DFT results

crystal; space group; system; theory; remark; result
HgCd2Te2Se; I-4m2; wavelength: 850, thickness: 600, diameter: 5, bias: 1.2, gap: HSE06, bands: hse06; HSE06, with r2SCAN's spin-orbit correction; -; calculated absorber energy bandgap (Eg) in the photodiode 0.57 eV
Mg2ZnO3; P-3m1; -; perturbation theory (r2SCAN); -; ε∞ (AMSET input) 3.5
Cs2NbF6; P-3m1; -; HSE06 with independent particles, at long wavelengths; -; "zero-frequency IPA birefringence from the HSE06 band structure 0.014; long-wavelength refractive index (HSE06-IPA) 1.53"
Sr2Ti3O8; C2/m; gap: HSE06, wavelength: 589, thickness: 500; r2SCAN with independent particles and HSE06's gap, where absorption reaches 1 per μm; by direct transitions alone, 0.22 eV above the indirect gap; threshold energy hν for an absorption coefficient of 1 per micron 4.77 eV
Na2ZnGeO4; Pc; -; Boltzmann equation in r2SCAN; -; "fractional contribution of intermode tunnelling to κph at T = 300 K from the phonon Boltzmann equation in r2SCAN 6.00 %; κph anisotropy ratio (max/min, 300 K, r2SCAN-BTE) 1.48; minimum principal component of κph(300 K) from the BTE at the r²SCAN level 5.14 W/(m K); ⟨Γ/ω⟩ (phonon BTE, r2SCAN, 300 K) 2.30 %; isotropic average of the lattice thermal conductivity at 300 K at the r2SCAN level 6.4 W/(m K)"
InSiS; R-3m; -; r2SCAN+rVV10; -; cell volume per atom 24.4 Å^3/atom
LuTa7O19; P-6c2; -; r2SCANh; -; "high-frequency dielectric constant 4.76; lowest optical phonon frequency at Γ 42 cm⁻¹; frequency of the highest optical mode at the Γ point (LO–TO splitting included) 1008 cm⁻¹"
Nb3AlC2; P63/mmc; -; r²SCAN; -; redness minus yellowness (a* − b*) -4.1
CaAgAs; Pnma; -; r²SCAN; -; "calculated density 5.71 g/cm³; formation energy ΔEcp relative to the most competing phases 32 meV per atom; cohesive energy per atom 3.48 eV atom⁻¹"
V3Al2O; P4_132; -; r²SCAN; the magnetic order is undecided; magnetic moment 0.00 μB/atom
Zr5Sb3N; P6_3/mcm; -; r²SCAN; -; cell volume per atom 19.7 Å^3/atom
Na4CrO5; I4; (130) surface, no spin; r²SCAN; -; IP 3.69 eV